Calculated properties

Formula	Space group	System	Theory	Result
Al3In3P2Sb4	P3m1	-	MACE-MPA-0 (machine-learned potential)	formation energy per atom -0.2 eV per atom
rhombohedral graphite (C)	-	+1% isotropic strain within the (0001) plane	GFN1-xTB (tight binding)	elastic strain energy 7.784 meV per atom; average in-plane normal stress (+ tensile, − compressive) 14.24 GPa